formula  space group  system  theory  result
rhombohedral TiRh  R-3m  -  LAK  density of states within about 0.2 eV of the Fermi level 0.745 states/eV per atom; mean Fermi velocity 5.101 10⁵ m/s; energy relative to the P-6m2 structure -64.72 meV/atom
rock-salt ZrN  Fm-3m  uniaxial strain ε = +0.75% along [001]  DFT (PBEsol)  density of states within about 0.2 eV of the Fermi level 0.329 states/eV per atom; mean Fermi velocity 10.27 10⁵ m/s; energy relative to the unstrained cell 0.992 meV/atom; uniaxial stress, positive in tension 3.847 GPa
trigonal GeVCSn  P3m1  -  DFT (PBEsol)  density of states within about 0.2 eV of the Fermi level 0.665 states/eV per atom; mean Fermi velocity 2.715 10⁵ m/s; spin polarisation near the Fermi level -20.04 %; largest spin moment on one atom 1.049 μB
rutile-type CrO2  -  -  DFT (PBE)  density of states within about 0.2 eV of the Fermi level 0.210 states/eV per atom; spin polarisation near the Fermi level 100 %; largest spin moment on one atom 2.248 μB
monoclinic KSrFe4As4  C2/m  -  LAK  density of states within about 0.2 eV of the Fermi level 0.752 states/eV per atom
monoclinic Si3C2  Cm  -  GFN1-xTB (tight binding)  density of states within about 0.2 eV of the Fermi level 0.217 states/eV per atom
Ni2CuAl3  P4mm  +0.8% uniaxial strain along [001]  DFT (PBEsol)  density of states within about 0.2 eV of the Fermi level 0.350 states/eV per atom; energy relative to the unstrained cell 0.329 meV/atom; uniaxial stress, positive in tension 1.167 GPa
Ba2TaRuO6  P4/mmm  -  DFT (PBEsol)  density of states within about 0.2 eV of the Fermi level 0.311 states/eV per atom; spin polarisation near the Fermi level -25.37 %; largest spin moment on one atom 0.681 μB